DFT results

With RPBE//r2SCAN+rVV10, we obtain for initially bare hexagonal La2O3(0001), after adsorbing 1.7 HBr per nm² (1.20 nm² cell) a vacuum level shift relative to the unmodified surface, referenced to the electrostatic potential deep in the slab of 0.60 eV. Calculations on F on O's site next to Hf on Si's site in α-quartz SiO2 in P3221 (net spin 0 μB at charge +1 and 1 μB at charge 0, in a metastable form at charge +1) with HISS (remark: it has rearranged away from the named sites; one charge is never the lowest (negative U); such values missed their lab check) yield a Franck–Condon energy E_FC in final charge state +1, from the ground-state geometry of initial charge state 0 of 4.08 eV and a Franck–Condon energy E_FC in final charge state 0, from the ground-state geometry of initial charge state +1 of 2.31 eV. With rev-vdW-DF2, we obtain for the N,N'-dimethylacetamidinate complex Al(Me-amd)(CH3)2 adsorbed on Ru(0001) (Me-amd: N,N'-dimethylacetamidinate) (remark: this method missed its lab check on binding energies; a bond is so stretched that an adsorbate may be little more than its pieces; some starts fell apart, so it may be short-lived) a harmonic free energy of adsorption at 10 Pa and 400 °C of -0.30 eV. Calculations on the Co(CH2CHCH2)(CO)3* → Co(CH2CHCH2)(CO)2* + CO* step on Si-terminated CoSi2(111) already holding 5.4 CH3* per nm² (surface cell area 1.49 nm²) with r2SCAN+rVV10//rev-vdW-DF2 (remark: the same calculation in rev-vdW-DF2 missed its lab check on clean surfaces' barriers; the surface itself rearranges; only an estimate, as no saddle converged; it binds differently on the clean surface) yield a transition-state energy relative to that on the clean surface, both referenced to the gas phase of -0.27 eV.